Simulation summary

Na5AuBr3Cl (space group Cm) was studied in HSE06, where its average distance d_avg from Cl to the 6 nearest atoms equals 2.889 Å and its average distance d_avg from Br to the 6 nearest atoms equals 2.981 Å.
orthorhombic Fr3KBr3Cl (space group Amm2, #38) was studied in HSE06, where its average distance d_avg from Cl to the 6 nearest atoms equals 3.573 Å.